Calculated properties

According to r²SCAN molecular dynamics, one impact of a neutral 50 eV Ar atom on bromine-terminated silicon (100) in the 2×1 reconstruction (one Br at each end of every dimer) (incident along the normal, aimed at a point 0.1 Å from the highest Si atom, on a line that passes 0.77 Å from Br 2.1 Å above the top and 0.10 Å from Si at the top, slab at 0 K, depths below the host's highest atom, negative above it) (remark: one trajectory, not a mean) has an increase in potential energy at t = 0.8 fs of -0.01 eV, an increase in potential energy at t = 5 fs of 0.04 eV, an increase in potential energy at t = 9.2 fs of 0.73 eV, an increase in potential energy at t = 13.5 fs of 5.25 eV, an increase in potential energy at t = 18.2 fs of 21.46 eV and an increase in potential energy at t = 20.7 fs of 25.80 eV.